* orthorhombic Si₂N₂O [Cmc2₁], phosphorus diffusing interstitially, 1- charge state: r²SCAN Em along [0 0 1] 1.48 eV, upper bound on the 3D migration barrier 3.19 eV